Computed values

Calculations on an Al atom (bonded to C and 2 Cl, and to O of the surface) of intact adsorbed AlMeCl2 on amorphous Al2O3 with 7.2 OH per nm² (coverage 0.90 per nm²) with r2SCAN ΔSCF on r2SCAN+rVV10 geometries (remark: not checked against measurements; one small patch, and a learned potential made the glass; the surface is metastable, as it has a lower form) yield a core-level Al 2p3/2 binding-energy shift (relative to Al bonded to C and 2 Cl in gaseous AlMeCl2) of -1.99 eV, an initial-state part of the Al 2p3/2 shift (relative to Al bonded to C and 2 Cl in gaseous AlMeCl2) of -1.10 eV and a final-state (screening) part of the Al 2p3/2 shift (relative to Al bonded to C and 2 Cl in gaseous AlMeCl2) of -0.89 eV.